Simulation summary

## tetragonal HfZr2In (#123)
DFT (r2SCAN) results
Zr NQCC (absolute value): 5.95 MHz
highest nuclear quadrupole resonance frequency of zirconium: 1.78 MHz
Vzz at the In nucleus: -13.0 ×10²¹ V/m²
EFG asymmetry (In): 0.00
In NQCC (absolute value): 242 MHz
highest nuclear quadrupole resonance frequency of indium: 40.3 MHz

## Pt6Zn2B (Fm-3m)
DFT (r2SCAN) results
density of states at the Fermi level with spin-orbit coupling: 0.44 per eV per atom
cohesive energy including spin-orbit coupling: 4.82 eV per atom

## tetragonal Ti4RuRh3 (#123)
DFT (r2SCAN) results
real part of the dielectric function at 633 nm: 8.4
Im(ε) at 633 nm: 17

## tetragonal NiPd2Pt (#99)
DFT (r2SCAN) results
d(log moment)/d(log volume): 0.39
bulk modulus (K): 206 GPa

## monoclinic SrCuSbOSe2 (#11)
hybrid DFT (HSE06) results
calculated direct band gap: 2.01 eV
calculated band gap including spin-orbit coupling: 1.78 eV
calculated SOC-corrected minimum direct gap: 1.91 eV

## monoclinic Bi2InO4F (#12)
DFT (r2SCAN) results
valence-band hole effective mass at an angle of 16° to the reciprocal axis c*: 1.1 m₀
hole effective mass along the b axis: 1.5 m₀
hole mass 16° off the a-axis: 6.5 m₀

## tetragonal Zr2In5 (#127)
DFT (r2SCAN) results
lightness (L*): 78
a* value: 0.00
colour coordinate b*: 2
CIELAB chroma C*: 2

## orthorhombic Cr2CoRh (#47)
DFT (r2SCAN) results
λ at the reflectance dip: 650 nm
reflectivity at the dip: 51 %

## TiTa2Au (P4mm)
DFT (r2SCAN) results
ρλ along the worst axis: 12.5 ×10⁻¹⁶ Ω m²

## KTl2SbI6 (R3)
r²SCAN+rVV10 results
energy above the ground-state hull: 61 meV/atom
atomization energy per atom: 2.44 eV per atom
density ρ: 4.94 g/cm^3
formation energy with SOC: -0.681 eV per atom

## cubic ordered AlSb0.125As0.875 (#216)
DFT (r2SCAN) results
K0: 72 GPa

## trigonal Sc3Ni4Sn2 (#164)
DFT (r2SCAN) results
number of 5p electrons per tin atom in filled states: 3.3
normalized first moment of the occupied Sn 5p projected density of states about EF: -3.50 eV

## orthorhombic ZrRhGe2 (#55)
DFT (r2SCAN) results
Drude plasma frequency: 2.02 eV
√⟨v_F²⟩: 2.07 ×10⁵ m/s
figure of merit ρ0λ: 27.0 ×10⁻¹⁶ Ω m²
ωp,min: 1.61 eV
largest principal plasma frequency: 2.29 eV
electrical resistivity times electron mean free path (ρ·λ) for transport along the best axis: 23.2 ×10⁻¹⁶ Ω m²

## orthorhombic K2Hg2Bi (#71)
r²SCAN+rVV10 results
unscreened intraband plasma energy: 4.02 eV
minimum Drude plasma frequency over polarization directions: 0.45 eV
energy of the lowest plasmon mode: 7.33 eV
solar absorptance of an opaque sample: 52 %
visible light transmittance of a 10 nm film: 24 %
hyperbolic window width: 1.75 eV

## orthorhombic CuBrCl (#36)
r²SCAN+rVV10 shifted to the HSE06 gap results
refractive index along the a axis at 589 nm: 3.38
index of refraction along b at a wavelength of 589 nm: 2.01
nc(589 nm): 2.30

## triclinic Mn2NbV3O12 (#1)
r²SCAN+U results
modulus of elasticity in shear: 48.4 GPa
Young's modulus (Y): 124 GPa
Poisson coefficient: 0.28
density ρ: 4.34 g/cm^3
bulk modulus (K): 84.0 GPa
universal elastic anisotropy index: 0.85

## monoclinic Bi7O5F11 (#5)
DFT (r2SCAN) results
linear pressure coefficient of Eg: -2.7 meV/GPa
calculated ∂Eg/∂(ln V): 0.17 eV
calculated logarithmic volume derivative of the minimum direct bandgap: -0.46 eV
bulk modulus (K): 63.5 GPa

## rhombohedral Ag6BrF7 (#146)
DFT (r2SCAN) results
calculated band-gap energy: 0.1 eV

## ZrTi2Ni2Pd2As4 (Pm)
DFT (r2SCAN) results
number of 4d electrons per palladium atom in filled states: 9.2
normalized first moment of the occupied Pd 4d projected density of states about EF: -3.81 eV
number of 4s electrons per arsenic atom in filled states: 1.6
normalized first moment of the occupied As 4s projected density of states about EF: -12.22 eV
number of 4p electrons per arsenic atom in filled states: 3.8
normalized first moment of the occupied As 4p projected density of states about EF: -4.33 eV

## rhombohedral LiTaO3 (#160)
DFT (r2SCAN) results
ab-plane hole mass: 1.6 m₀
c-axis hole effective mass: 3.0 m₀

## Ba5SrSb4 (C2/m)
r²SCAN+rVV10 results
Vzz at the Sr nucleus: 7.11 ×10²¹ V/m²
EFG asymmetry (Sr): 0.55
Sr NQCC (absolute value): 52.4 MHz
highest nuclear quadrupole resonance frequency of strontium: 8.52 MHz

## triclinic KH2PO4 (#2)
DFT (r2SCAN) results
single-crystal elastic constant C11: 43.5 GPa
single-crystal elastic constant C12: 14.9 GPa
single-crystal elastic constant C13: 17.3 GPa
single-crystal elastic constant C22: 52.8 GPa
single-crystal elastic constant C23: 19.5 GPa
single-crystal elastic constant C33: 71.3 GPa

## tetragonal La2Ag3ZnSn4 (#115)
DFT (r2SCAN) results
lightness (L*): 79
a* value: 1
colour coordinate b*: -1
CIELAB chroma C*: 1

## orthorhombic ordered Hf0.5Zr0.5Fe5 (#47)
DFT (r2SCAN) results
average volume per atom: 14 Å³ per atom